First-principles data

Formula & Case & Theory & Average B–O bond length over 3 bonds to the defect B [Å] & Average F–Be bond length over 3 bonds to the defect F [Å] & net μ$_{spin}$ [μ_B] \\
\hline
bromellite (beryllia) & (B$_{\mathrm{Be}}$–F$_{\mathrm{O}}$) defect complex, Cs-symmetric defect, net charge +1 & r2SCAN meta-GGA & 1.505 & 1.666 & 1 \\